Q: What does LDA give for a Zn-for-Ni substitution (next to 3 Ga, 1 La, 3 Ni and 3 Y) in hexagonal LaYNi4Ga2 (space group P-6m2) (site fraction 1/16) (remark: doubtful: it includes the strain energy of another functional's geometry)?
A: The energy of substitution is 0.3 eV.

Task: estimate the HSE06 result for Sn substituting for Ga (site 1 of 3) in La2Pt3InGa4 (space group C222) (1 in 12).
Answer: energy of substitution 0.2 eV

Q: What does PBEsol give for a Ni-for-Cr substitution in hexagonal CrFeAs (space group P-62m) (site fraction 1/9) (remark: not the ground state)?
A: The energy of substitution is 0.0 eV.

Task: estimate the MACE-MPA-0+D3(BJ) (machine-learned potential) result for an O-for-Se substitution in kawazulite (Bi2Te2Se) (site fraction 1/7).
Answer: energy of substitution -0.3 eV

Q: What does TM give for a Pt-for-Al substitution in chalcopyrite CuAlS2 (site fraction 1/8) (remark: doubtful: it includes the strain energy of another functional's geometry)?
A: The energy of substitution is 3.8 eV.

Task: estimate the r²SCAN+SOC result for a Cl-for-I substitution (3-fold site) in rhombohedral Zr6CI12 (space group R-3) (site fraction 1/24) (remark: doubtful: it includes the strain energy of another functional's geometry).
Answer: energy of substitution -1.0 eV

Q: What does HSE06 give for a La-for-Ba substitution in monoclinic BaYBSe4 (space group P2_1/m) (site fraction 1/8)?
A: The energy of substitution is 1.4 eV.

Task: estimate the BEEF-vdW result for a P-for-S substitution in orthorhombic Ti5As2S (space group Pbam) (site fraction 1/4) (remark: doubtful: it includes the strain energy of another functional's geometry).
Answer: energy of substitution 0.2 eV

Q: What does HSE06 give for a Sb-for-Se substitution (site 2 of 5) in trigonal Nb2Mo2S3Se5 (space group P3m1) (site fraction 1/15) (remark: doubtful: it includes the strain energy of another functional's geometry)?
A: The energy of substitution is 2.1 eV.

Q: What does SevenNet-l3i5 (machine-learned potential) give for a Cu-for-Co substitution (site 1 of 3) in monoclinic FeCo3B4 (space group Pm) (site fraction 1/12)?
A: The energy of substitution is 1.5 eV.

Task: estimate the PET-OMAD-S (machine-learned potential) result for an Au-for-Nb substitution in 2H-NbS2 (site fraction 1/8) (remark: doubtful: it includes the strain energy of another functional's geometry).
Answer: energy of substitution 4.5 eV

Task: estimate the OFR2 result for a Sn-for-Sb substitution (next to 2 Au and 3 Se) in monoclinic AuSb3Se3 (space group P2_1/m) (site fraction 1/12) (remark: doubtful: it includes the strain energy of another functional's geometry).
Answer: energy of substitution -0.3 eV

Q: What does r2SCAN give for a Pb-for-Sc substitution in orthorhombic BaSc2Te4 (space group Cmcm) (site fraction 1/8)?
A: The energy of substitution is 3.2 eV.

Q: What does r²SCAN+SOC give for an I-for-Te substitution in hexagonal Sc2TeSe (space group P6_3/mmc) (site fraction 1/8) (remark: doubtful: it includes the strain energy of another functional's geometry)?
A: The energy of substitution is 1.1 eV.

Q: What does HSE06 give for a Cu-for-Ni substitution in rhombohedral Ca4Ni (space group R-3m) (site fraction 1/7)?
A: The energy of substitution is 0.1 eV.

Task: estimate the PBEsol result for a K-for-Rb substitution in monoclinic CsRbAuP (space group P2_1/m) (site fraction 1/8).
Answer: energy of substitution 0.0 eV

Task: estimate the MACE-MPA-0 (machine-learned potential) result for Y substituting for Ta in Ba2BiTaO6 (space group R-3) (1 in 4).
Answer: energy of substitution 1.8 eV

Q: What does N12 give for a Te-for-Sb substitution (site 4 of 6) in trigonal In5AlSb6 (space group P3m1) (site fraction 1/18) (remark: doubtful: it includes the strain energy of another functional's geometry)?
A: The energy of substitution is 0.1 eV.

Task: estimate the r2SCAN result for a Zn-for-Ga substitution in tetragonal AgGaSe2 (space group P-4m2) (site fraction 1/8).
Answer: energy of substitution 0.3 eV

Q: What does PBEsol give for Co substituting for Ru in YMnRuC2 (space group I-4m2) (1 in 5)?
A: The energy of substitution is -1.0 eV.

Task: estimate the PET-OMat-S (machine-learned potential) result for a Sn-for-Bi substitution in rhombohedral NaBiZr2O6 (space group R3) (site fraction 1/4).
Answer: energy of substitution 0.3 eV

Q: What does GAM give for Mn substituting for Zr in c-Zr3N4 (space group I-43d) (1 in 12)?
A: The energy of substitution is 3.9 eV.

Q: What does HSE06 give for W substituting for As in Ge2As2Te5 (space group P-3m1) (1 in 8) (remark: doubtful: it includes the strain energy of another functional's geometry)?
A: The energy of substitution is 0.6 eV.

Task: estimate the BLYP result for a S-for-Se substitution (site 4 of 10) in triclinic Nb3Se5 (space group P1) (site fraction 1/30) (remark: doubtful: it includes the strain energy of another functional's geometry).
Answer: energy of substitution -0.4 eV